Calculated properties

- TaMo2B6 (R-3m, #166): PET-OMAD-S (machine-learned potential) (remark: doubtful: the cell and its end members may not have kept one structure) ΔH_mix relative to TaB2 (P6/mmm) and MoB2 (P6/mmm) -0.109 meV per atom